DFT results

According to transition-state theory on optB88-vdW//r2SCAN+rVV10, tetrakis(ethylmethylamido)hafnium adsorbed on a full inhibitor layer of acetylacetone (enol) (bound by Hacac → C5H7O2* + ½ H2; 2.5 per nm²), less one molecule per cell, on bare ruthenium(0001) (supercell area 1.57 nm², p_gas = 10 Pa) (remark: not checked against measurements; with estimated vibrations) has a log10 of the fractional coverage of physisorbed or chemisorbed intact molecules in equilibrium with the gas at 250 °C, not counting reactions of -3.4.

According to transition-state theory on optB88-vdW//r2SCAN+rVV10, (1,3-cyclohexadiene)(p-cymene)ruthenium adsorbed on a full inhibitor layer of acetylacetone (enol) (bound by Hacac + NH2* → C5H7O2* + NH3; 3.4 per nm²) on amorphous Si3N4 with 4.3 NH2 and 4.3 NH per nm² (1.16 nm² cell, gas at 10 Pa) (remark: not checked against measurements; one patch of a glass that a learned potential made; the slab has a lower form; with estimated vibrations) has a log10 of the fractional coverage of physisorbed or chemisorbed intact molecules in equilibrium with the gas at 250 °C, not counting reactions of -5.0.

At the transition-state theory on rev-vdW-DF2//r2SCAN+rVV10 level, Si3H8 adsorbed on amorphous Al2O3 with 7.2 OH per 100 Å² of surface (supercell area 1.11 nm², p_gas = 10 Pa) (remark: not checked against measurements; includes a surface proton's move; one patch of a glass that a learned potential made; the slab has a lower form) shows a log10 of the fractional coverage of physisorbed or chemisorbed intact molecules in equilibrium with the gas at 250 °C, not counting reactions of -7.0.

At the transition-state theory on rev-vdW-DF2//r2SCAN+rVV10 level, tetrakis(ethylmethylamido)hafnium adsorbed on bare tungsten(110) (supercell area 1.13 nm², p_gas = 10 Pa) (remark: this method missed its lab check on desorption; crowded by its periodic images) shows a log10 of the fractional coverage of physisorbed or chemisorbed intact molecules in equilibrium with the gas at 250 °C, not counting reactions of 0.0.

According to transition-state theory on optB88-vdW//r2SCAN+rVV10, (cyclopentadienyl)tris(dimethylamido)hafnium adsorbed on a full inhibitor layer of acetic acid (bound by AcOH + OH* → C2H3O2* + H2O; 3.4 per nm²) on amorphous SiO2 with 4.1 OH per 100 Å² of surface (supercell area 1.45 nm², p_gas = 10 Pa) (remark: not checked against measurements; one patch of a glass that a learned potential made; the slab has a lower form; with estimated vibrations) has a log10 of the fractional coverage of physisorbed or chemisorbed intact molecules in equilibrium with the gas at 250 °C, not counting reactions of -6.3.

At the transition-state theory on rev-vdW-DF2//r2SCAN+rVV10 level, (2,4-dimethylpentadienyl)(ethylcyclopentadienyl)ruthenium adsorbed on a full inhibitor layer of acetylacetone (enol) (bound by Hacac → C5H7O2* + ½ H2; 3.4 per nm²) on clean TiN(100) surface (supercell area 1.78 nm², p_gas = 10 Pa) (remark: not checked against measurements; its electronic state is in doubt; with estimated vibrations) shows a log10 of the fractional coverage of physisorbed or chemisorbed intact molecules in equilibrium with the gas at 250 °C, not counting reactions of -10.9.

At the transition-state theory on rev-vdW-DF2//r2SCAN+rVV10 level, (cyclopentadienyl)tris(dimethylamido)hafnium adsorbed on a full inhibitor layer of butyl(dimethylamino)dimethylsilane (bound by SiMe2(nBu)(NMe2) → SiC8H20N* + ½ H2; 1.3 per nm²) on bare copper(111) (supercell area 1.48 nm², p_gas = 10 Pa) (remark: not checked against measurements; with estimated vibrations) shows a log10 of the fractional coverage of physisorbed or chemisorbed intact molecules in equilibrium with the gas at 250 °C, not counting reactions of -8.5.

According to transition-state theory on r2SCAN+rVV10, (2,4-dimethylpentadienyl)(ethylcyclopentadienyl)ruthenium adsorbed on amorphous HfO2 with 6.7 OH per 100 Å² of surface (supercell area 1.19 nm², p_gas = 10 Pa) (remark: not checked against measurements; one patch of a glass that a learned potential made) has a log10 of the fractional coverage of physisorbed or chemisorbed intact molecules in equilibrium with the gas at 250 °C, not counting reactions of -1.4.

At the transition-state theory on rev-vdW-DF2//r2SCAN+rVV10 level, MoO2Cl2 adsorbed on a full inhibitor layer of pivalic acid (bound by tBuCOOH → C5H9O* + O* + ½ H2; 2.6 per nm²) on bare molybdenum(110) (supercell area 1.54 nm², p_gas = 10 Pa) (remark: not checked against measurements; it binds more strongly between the inhibitors; with estimated vibrations) shows a log10 of the fractional coverage of physisorbed or chemisorbed intact molecules in equilibrium with the gas at 400 °C, not counting reactions of -10.7.

At the transition-state theory on r2SCAN+rVV10 level, bis(ethylcyclopentadienyl)ruthenium adsorbed on a full inhibitor layer of aniline (bound by aniline + OH* → C6H6N* + H2O; 2.7 per nm²), less one molecule per cell, on amorphous TiO2 with 4.1 OH per 100 Å² of surface (supercell area 1.46 nm², p_gas = 10 Pa) (remark: not checked against measurements; one patch of a glass that a learned potential made; with estimated vibrations) shows a log10 of the fractional coverage of physisorbed or chemisorbed intact molecules in equilibrium with the gas at 250 °C, not counting reactions of -4.3.

According to transition-state theory on rev-vdW-DF2//r2SCAN+rVV10, tetrakis(dimethylamido)hafnium adsorbed on a full inhibitor layer of 3-hexyne (bound by hexyne + H* → C6H11*; 2.8 per nm²) on Cu2O(100) with 5.6 bridging OH per 100 Å² (model for the native oxide on copper) (supercell area 1.43 nm², p_gas = 10 Pa) (remark: not checked against measurements; with estimated vibrations) has a log10 of the fractional coverage of physisorbed or chemisorbed intact molecules in equilibrium with the gas at 250 °C, not counting reactions of -11.4.

According to transition-state theory on rev-vdW-DF2//r2SCAN+rVV10, bis(cyclopentadienyl)cobalt adsorbed on a full inhibitor layer of acetylacetone (enol) (bound by Hacac → C5H7O2* + ½ H2; 2.7 per nm²), less one molecule per cell, on bare cobalt(0001) (supercell area 1.47 nm², p_gas = 10 Pa) (remark: not checked against measurements; with estimated vibrations) has a log10 of the fractional coverage of physisorbed or chemisorbed intact molecules in equilibrium with the gas at 250 °C, not counting reactions of -2.7.

At the transition-state theory on r2SCAN+rVV10 level, (ethylcyclopentadienyl)(pyrrolyl)ruthenium adsorbed on hydroxylated monoclinic ZrO2(-111), with 4.5 bridging OH per nm² (1.33 nm² cell, gas at 10 Pa) (remark: not checked against measurements) shows a log10 of the fractional coverage of physisorbed or chemisorbed intact molecules in equilibrium with the gas at 250 °C, not counting reactions of -0.2.

According to transition-state theory on r2SCAN+rVV10, tricarbonyl(trimethylenemethane)ruthenium adsorbed on a full inhibitor layer of ethanol (bound by EtOH → C2H5O* + ½ H2; 4.2 per nm²), less one molecule per cell, on bare platinum(111) (supercell area 1.67 nm², p_gas = 10 Pa) (remark: not checked against measurements; with estimated vibrations) has a log10 of the fractional coverage of physisorbed or chemisorbed intact molecules in equilibrium with the gas at 250 °C, not counting reactions of -6.9.

According to transition-state theory on r2SCAN+rVV10, (dimethylamino)trimethylsilane adsorbed on H-capped germanium (100)-(2×1) surface, one H on each atom of the dimers (supercell area 1.28 nm², p_gas = 10 Pa) (remark: not checked against measurements) has a log10 of the fractional coverage of physisorbed or chemisorbed intact molecules in equilibrium with the gas at 250 °C, not counting reactions of -9.1.

According to transition-state theory on ωB97M-V//r2SCAN+rVV10, H2 adsorbed on a full inhibitor layer of trimethoxy(propyl)silane (bound by Si(nPr)(OMe)3 + H* → SiC5H13O2* + CH4O; 1.6 per nm²) on amorphous Ta2O5 with 4.7 OH per nm² (1.27 nm² cell, gas at 10 Pa) (remark: r2SCAN+rVV10 missed its lab check on layers' densities and losses; one patch of a glass that a learned potential made; the slab has a lower form) has a log10 of the fractional coverage of physisorbed or chemisorbed intact molecules in equilibrium with the gas at 250 °C, not counting reactions of -8.5.

According to transition-state theory on ωB97M-V//r2SCAN+rVV10, Si3H8 adsorbed on a-Si2N2O (NH2: 1.7 nm⁻², OH: 3.4 nm⁻², NH: 3.4 nm⁻²) (supercell area 1.18 nm², p_gas = 10 Pa) (remark: not checked against measurements; one patch of a glass that a learned potential made; the slab has a lower form) has a log10 of the fractional coverage of physisorbed or chemisorbed intact molecules in equilibrium with the gas at 250 °C, not counting reactions of -7.3.